Simulation summary

AgCa2Pt2 (Immm)
functional: r2SCAN
width of the hyperbolic region: 0.00 eV
absorptive part ε2 of the interband dielectric function averaged from 800 to 2500 nm: 18